At the r2SCAN+rVV10 level, Gd1 Te2 Tl1 (R-3m) shows a Tl 6s electron count per atom (filled states) of 1.9, a thallium 6s band centre (filled states only, valence band top at zero) of -5.29 eV, a Tl 6p electron count per atom (filled states) of 1.0, a Gd 5d electron count per atom (filled states) of 1.9, a Gd 4f electron count per atom (filled states) of 7.1 and a gadolinium 4f band centre (filled states only, valence band top at zero) of -5.93 eV. According to r2SCAN+rVV10, Li1 Rb2 Se4 V1 (Fddd) has a Rb 4p electron count per atom (filled states) of 6.0, a rubidium 4p band centre (filled states only, valence band top at zero) of -10.40 eV, a V 3d electron count per atom (filled states) of 3.8, a vanadium 3d band centre (filled states only, valence band top at zero) of -2.11 eV, a Se 4p electron count per atom (filled states) of 4.8 and a selenium 4p band centre (filled states only, valence band top at zero) of -1.71 eV. At the DFT (r2SCAN) level, V14MoIr (P4/mmm) shows a V 3d electron count per atom (filled states) of 4.0, a centroid of the occupied V 3d PDOS (EF = 0) of -1.40 eV, a Mo 4d electron count per atom (filled states) of 5.5, a centroid of the occupied Mo 4d PDOS (EF = 0) of -2.27 eV, an Ir 5d electron count per atom (filled states) of 7.8 and a centroid of the occupied Ir 5d PDOS (EF = 0) of -3.92 eV. At the r2SCAN+rVV10 level, Ca1 La2 N1 Zn1 (P4/mmm) shows a La 5d electron count per atom (filled states) of 2.2, a centroid of the occupied La 5d PDOS (EF = 0) of -1.48 eV, a La 4f electron count per atom (filled states) of 0.2, a centroid of the occupied La 4f PDOS (EF = 0) of -1.73 eV, a Zn 3d electron count per atom (filled states) of 10 and a centroid of the occupied Zn 3d PDOS (EF = 0) of -6.59 eV. At the DFT (r2SCAN) level, Ba1 P2 Ru2 (I4/mmm) shows a Ba 5p electron count per atom (filled states) of 6.0, a centroid of the occupied Ba 5p PDOS (EF = 0) of -13.94 eV, a Ru 4d electron count per atom (filled states) of 7.5, a centroid of the occupied Ru 4d PDOS (EF = 0) of -2.90 eV, a P 3p electron count per atom (filled states) of 3.7 and a centroid of the occupied P 3p PDOS (EF = 0) of -4.33 eV. According to DFT (r2SCAN), Sc6GeAs2Se3 (C2/m) has an As 4s electron count per atom (filled states) of 1.6, a centroid of the occupied As 4s PDOS (EF = 0) of -11.59 eV, an As 4p electron count per atom (filled states) of 4.1, a centroid of the occupied As 4p PDOS (EF = 0) of -3.43 eV, a Se 4p electron count per atom (filled states) of 4.8 and a centroid of the occupied Se 4p PDOS (EF = 0) of -4.77 eV. At the DFT (r2SCAN) level, Ir1 Mn1 Ti1 Zr1 (F-43m) shows an Ir 5d electron count per atom (filled states) of 7.9 and a centroid of the occupied Ir 5d PDOS (EF = 0) of -4.01 eV. According to DFT (r2SCAN), Al2 Ga1 V6 (P-1) has a V 3d electron count per atom (filled states) of 4.0, a centroid of the occupied V 3d PDOS (EF = 0) of -1.48 eV, a Ga 4s electron count per atom (filled states) of 1.1, a centroid of the occupied Ga 4s PDOS (EF = 0) of -7.13 eV, a Ga 4p electron count per atom (filled states) of 2.5 and a centroid of the occupied Ga 4p PDOS (EF = 0) of -3.70 eV. At the r2SCAN+rVV10 level, C7H8N2OS2 (P-1) shows a N 2p electron count per atom (filled states) of 3.2, a nitrogen 2p band centre (filled states only, valence band top at zero) of -5.76 eV, a S 3p electron count per atom (filled states) of 4.1 and a sulfur 3p band centre (filled states only, valence band top at zero) of -2.56 eV. According to DFT (r2SCAN), Ag2 F8 In1 Na1 (I422) has a F 2p electron count per atom (filled states) of 5.6 and a fluorine 2p band centre (filled states only, valence band top at zero) of -3.01 eV. At the DFT (r2SCAN) level, Hg1 O6 Pb1 Ti2 (C2/c) shows a Pb 6s electron count per atom (filled states) of 1.9, a lead 6s band centre (filled states only, valence band top at zero) of -5.23 eV, a Pb 6p electron count per atom (filled states) of 0.8, a lead 6p band centre (filled states only, valence band top at zero) of -3.26 eV, a Hg 5d electron count per atom (filled states) of 9.7 and a mercury 5d band centre (filled states only, valence band top at zero) of -6.00 eV. According to DFT (r2SCAN), Mg3InGa2 (P4/mmm) has an In 5s electron count per atom (filled states) of 1.4, a centroid of the occupied In 5s PDOS (EF = 0) of -5.52 eV, an In 5p electron count per atom (filled states) of 2.7, a centroid of the occupied In 5p PDOS (EF = 0) of -3.14 eV, a Ga 4s electron count per atom (filled states) of 1.5 and a centroid of the occupied Ga 4s PDOS (EF = 0) of -5.97 eV. According to DFT (r2SCAN), In3 Pt2 Y2 (C2/m) has an Y 4d electron count per atom (filled states) of 2.0, a centroid of the occupied Y 4d PDOS (EF = 0) of -2.43 eV, a Pt 5d electron count per atom (filled states) of 9.0, a centroid of the occupied Pt 5d PDOS (EF = 0) of -3.55 eV, an In 5s electron count per atom (filled states) of 1.1 and a centroid of the occupied In 5s PDOS (EF = 0) of -6.20 eV. According to DFT (r2SCAN), In3 Pt2 Rh1 Y3 (P-62m) has an Y 4d electron count per atom (filled states) of 2.0, a centroid of the occupied Y 4d PDOS (EF = 0) of -2.58 eV, a Rh 4d electron count per atom (filled states) of 8.5, a centroid of the occupied Rh 4d PDOS (EF = 0) of -2.24 eV, a Pt 5d electron count per atom (filled states) of 9.0 and a centroid of the occupied Pt 5d PDOS (EF = 0) of -3.40 eV. At the DFT (r2SCAN) level, Ca1 F8 Lu1 Na2 (I-4m2) shows a Lu 5d electron count per atom (filled states) of 1.0, a centroid of the occupied Lu 5d PDOS (EF = 0) of -2.35 eV, a Lu 4f electron count per atom (filled states) of 13.8, a centroid of the occupied Lu 4f PDOS (EF = 0) of -1.43 eV, a F 2p electron count per atom (filled states) of 5.6 and a centroid of the occupied F 2p PDOS (EF = 0) of -1.40 eV. According to DFT (r2SCAN), L12 CrPd3 (Pm-3m) has a Cr 3d electron count per atom (filled states) of 4.8, a centroid of the occupied Cr 3d PDOS (EF = 0) of -1.87 eV, a Pd 4d electron count per atom (filled states) of 9.3 and a centroid of the occupied Pd 4d PDOS (EF = 0) of -2.82 eV. According to DFT (r2SCAN), Al2 Pt1 (Pnma) has a Pt 5d electron count per atom (filled states) of 9.0, a centroid of the occupied Pt 5d PDOS (EF = 0) of -4.89 eV, an Al 3p electron count per atom (filled states) of 2.1 and a centroid of the occupied Al 3p PDOS (EF = 0) of -4.80 eV. At the DFT (r2SCAN) level, Al1 Mg1 Y1 (P-62m) shows an Y 4d electron count per atom (filled states) of 2.2, a centroid of the occupied Y 4d PDOS (EF = 0) of -1.69 eV, an Al 3p electron count per atom (filled states) of 3.0 and a centroid of the occupied Al 3p PDOS (EF = 0) of -1.83 eV. According to r2SCAN+rVV10, ordered Rb0.5Li0.5HgBr3 (P1) has a Rb 4p electron count per atom (filled states) of 6.0, a rubidium 4p band centre (filled states only, valence band top at zero) of -9.21 eV, a Hg 5d electron count per atom (filled states) of 10, a mercury 5d band centre (filled states only, valence band top at zero) of -5.56 eV, a Br 4p electron count per atom (filled states) of 5.6 and a bromine 4p band centre (filled states only, valence band top at zero) of -1.29 eV. At the DFT (r2SCAN) level, HfCo3Si2 (C2/m) shows a Hf 5d electron count per atom (filled states) of 3.2, a centroid of the occupied Hf 5d PDOS (EF = 0) of -2.91 eV, a Co 3d electron count per atom (filled states) of 8.0, a centroid of the occupied Co 3d PDOS (EF = 0) of -2.10 eV, a Si 3p electron count per atom (filled states) of 3.0 and a centroid of the occupied Si 3p PDOS (EF = 0) of -4.16 eV. According to r2SCAN+U, Ce1 Cl1 H2 O2 (P21/m) has a Ce 5d electron count per atom (filled states) of 1.1, a cerium 5d band centre (filled states only, valence band top at zero) of -4.84 eV, a Ce 4f electron count per atom (filled states) of 1.2, a cerium 4f band centre (filled states only, valence band top at zero) of -0.28 eV, an O 2p electron count per atom (filled states) of 4.9 and an oxygen 2p band centre (filled states only, valence band top at zero) of -4.83 eV. According to DFT (r2SCAN), B1 Rh2 Y1 (Cmcm) has an Y 4d electron count per atom (filled states) of 1.9, a centroid of the occupied Y 4d PDOS (EF = 0) of -2.84 eV, a Rh 4d electron count per atom (filled states) of 8.3, a centroid of the occupied Rh 4d PDOS (EF = 0) of -2.86 eV, a B 2p electron count per atom (filled states) of 2.3 and a centroid of the occupied B 2p PDOS (EF = 0) of -4.15 eV. At the DFT (r2SCAN) level, HfZrCuZn (P4mm) shows a Zn 3d electron count per atom (filled states) of 9.9 and a centroid of the occupied Zn 3d PDOS (EF = 0) of -7.27 eV. According to r2SCAN+rVV10, C2H8CaO6P2 (C2/c) has a H 1s electron count per atom (filled states) of 0.6, a hydrogen 1s band centre (filled states only, valence band top at zero) of -4.51 eV, a C 2p electron count per atom (filled states) of 3.6, a carbon 2p band centre (filled states only, valence band top at zero) of -3.52 eV, a P 3p electron count per atom (filled states) of 1.2 and a phosphorus 3p band centre (filled states only, valence band top at zero) of -4.61 eV. At the DFT (r2SCAN) level, Co2 Nb1 Sn2 V1 (Pm) shows a Nb 4d electron count per atom (filled states) of 4.3, a niobium 4d band centre (filled states only, valence band top at zero) of -1.98 eV, a V 3d electron count per atom (filled states) of 3.9, a vanadium 3d band centre (filled states only, valence band top at zero) of -1.28 eV, a Co 3d electron count per atom (filled states) of 8.0 and a cobalt 3d band centre (filled states only, valence band top at zero) of -1.51 eV. At the DFT (r2SCAN) level, Al1 Gd2 Ge2 (C2/c) shows a Ge 4s electron count per atom (filled states) of 1.3, a centroid of the occupied Ge 4s PDOS (EF = 0) of -8.79 eV, a Ge 4p electron count per atom (filled states) of 2.9 and a centroid of the occupied Ge 4p PDOS (EF = 0) of -2.93 eV. According to DFT (r2SCAN), La2 P3 Sc1 (P-3m1) has a La 5d electron count per atom (filled states) of 2.0, a La 4f electron count per atom (filled states) of 0.2, a centroid of the occupied La 4f PDOS (EF = 0) of -1.34 eV, a Sc 3d electron count per atom (filled states) of 1.6, a P 3p electron count per atom (filled states) of 4.0 and a centroid of the occupied P 3p PDOS (EF = 0) of -1.83 eV. According to DFT (r2SCAN), Cu1 Si1 Yb1 (P63/mmc) has a Si 3p electron count per atom (filled states) of 3.2 and a centroid of the occupied Si 3p PDOS (EF = 0) of -2.30 eV. At the DFT (r2SCAN) level, CeTa4O12 (I4/mmm) shows a Ce 5d electron count per atom (filled states) of 1.3, a cerium 5d band centre (filled states only, valence band top at zero) of -3.48 eV, a Ce 4f electron count per atom (filled states) of 0.9, a cerium 4f band centre (filled states only, valence band top at zero) of -1.69 eV, a Ta 5d electron count per atom (filled states) of 2.3 and a tantalum 5d band centre (filled states only, valence band top at zero) of -3.75 eV. According to DFT (r2SCAN), Co1 Fe2 N1 Pd1 (P4/mmm) has a Fe 3d electron count per atom (filled states) of 6.5, a centroid of the occupied Fe 3d PDOS (EF = 0) of -3.48 eV, a Co 3d electron count per atom (filled states) of 7.7, a centroid of the occupied Co 3d PDOS (EF = 0) of -2.45 eV, a Pd 4d electron count per atom (filled states) of 9.4 and a centroid of the occupied Pd 4d PDOS (EF = 0) of -3.43 eV. At the r2SCAN+U level, As2 Mn1 O8 Zr1 (I-4m2) shows a Mn 3d electron count per atom (filled states) of 5.1, a manganese 3d band centre (filled states only, valence band top at zero) of -1.67 eV, a Zr 4d electron count per atom (filled states) of 1.7, a zirconium 4d band centre (filled states only, valence band top at zero) of -4.62 eV, an As 4s electron count per atom (filled states) of 0.5 and an arsenic 4s band centre (filled states only, valence band top at zero) of -9.54 eV. According to DFT (r2SCAN), Au6 Ga1 Zn5 (Cmmm) has an Au 5d electron count per atom (filled states) of 9.7, a centroid of the occupied Au 5d PDOS (EF = 0) of -5.25 eV, a Zn 3d electron count per atom (filled states) of 10, a centroid of the occupied Zn 3d PDOS (EF = 0) of -8.01 eV, a Ga 4s electron count per atom (filled states) of 1.5 and a centroid of the occupied Ga 4s PDOS (EF = 0) of -7.05 eV.